Calculated properties

EAM (force field) run on CoPdNi (space group #156) finished: incompressibility = 160 GPa
r²SCAN run on SrTi2ZrO6 (space group #123), under 16 GPa pressure finished: net magnetic moment μ = 0.0 μ_B/atom
GGA-PBE run on Mg4SiGe (space group P4/mmm), +3% uniaxial strain along [100], other dimensions held finished: nearest-neighbor distance averaged over all atoms = 2.769 Å, shortest center-to-vertex distance in the Ge coordination polyhedron = 2.774 Å, longest Ge bond length in the first coordination shell = 2.822 Å
PBE+D3(BJ) run on In4TeSe2S (space group #160) finished: volume per atom = 30 Å³ per atom
DFT-LDA run on AlGaBi2 (space group P-4m2) finished: average DOS within approximately ±0.2 eV of the Fermi level = 0.311 states/eV per atom
rev-vdW-DF2 run on Sn2SeCTe5 (space group P3m1), at 2 GPa (remark: doubtful) finished: average DOS within approximately ±0.2 eV of the Fermi level = 0.223 states/eV per atom
rev-vdW-DF2 run on moschelite (HgI) (space group I4/mmm) finished: formation energy = -0.4 eV/atom; vs experiment: formation enthalpy = -121.3 kJ/mol for Hg2I2 (298 K)
GGA-PBEsol run on CrTiNbN3 (space group P3m1) (remark: doubtful) finished: average DOS within approximately ±0.4 eV of the Fermi level = 0.811 states/eV per atom
HSE06@PBE run on GeZrO3 (space group P4mm) finished: calculated direct band gap = 3.577 eV
GGA-PBE run on HfMoO5 (space group #31), under 2 GPa pressure (remark: doubtful) finished: harmonic mean of the directional hole effective masses = 3.649 m0
SevenNet-l3i5+D3(BJ) (machine-learned potential) run on HfTi3O8 (space group #71) finished: formation energy = -3.2 eV/atom
GGA-PBEsol run on GeTe (space group #225), lattice fixed to that of MnTe finished: average vF = 6.992 10⁵ m/s
GGA-PBEsol run on In3P2As (space group #9), uniaxial [001] strain of -1% finished: volume per atom = 26 Å³ per atom
GGA-PBE run on InSbPAs (space group Pmm2), -1.5% biaxial strain in the (010) plane (remark: doubtful: the k-mesh, or the interpolation on it, may be too coarse) finished: average DOS within approximately ±0.2 eV of the Fermi level = 0.255 states/eV per atom, average vF = 6.276 10⁵ m/s
SCAN run on Sr2RuSnO6 (space group #123) (remark: not the ground state) finished: average DOS within approximately ±0.2 eV of the Fermi level = 0.195 states/eV per atom, spin polarization near the Fermi level = -93.63 %, largest local magnetic moment (spin contribution) = 1.413 μB
GGA-PBEsol run on Sc (space group #166) finished: average DOS within approximately ±0.2 eV of the Fermi level = 1.847 states/eV per atom, average vF = 2.079 10⁵ m/s, E − E_hcp = 12.06 meV per atom